Calculated properties

1. AgRhGeS4 [Imma, no. 74]: PBEsol strong optical absorption onset E_onset at 10 μm⁻¹ 1.484 eV, reflectance R at λ = 589 nm 41.53 %, optical constant n at 589 nm 4.210, extinction coefficient at 589 nm 1.288, optical constant n at 193 nm 1.931, extinction coefficient at 193 nm 1.929
2. LiTaRuSi [F-43m, no. 216]: PET-OMat-S (machine-learned potential) longitudinal sound velocity vl (polycrystalline) 5.783 km/s, polycrystalline transverse sound velocity 3.250 km/s, θD from elastic constants 449.1 K
3. HfTiSe2Te2 [Cm, no. 8]: MS-PBEl N(E) within ~0.2 eV of EF 0.223 states/eV per atom
4. Cu2MoCl6 [R-3, no. 148], (0001)-plane biaxial strain: -0.75%: r2SCAN+D3(BJ) V/N 21 Å³ per atom
5. KAgCl3 [R-3c, no. 167], input structure in space group R3c: r²SCAN density ρ 3.292 g/cc, mean nearest-neighbour distance 2.684 angstrom, a 7.160 angstrom, unit-cell parameter c 17.27 angstrom, shortest interatomic distance involving Ag 2.538 angstrom
6. FeCoZn [P63/mmc]: r²SCAN magnetic moment 1.4 Bohr magnetons per atom
7. Sr2As2O2Se3 [C2/m]: HSE06 density ρ 4.908 g/cc, mean nearest-neighbour distance 2.237 angstrom, a 13.31 angstrom, cell parameter along the b axis 3.895 angstrom, unit-cell parameter c 9.539 angstrom, conventional unit cell angle β 125.6 °
8. Mo6Ru7 [R-3m]: r²SCAN E_f 0.2 eV/atom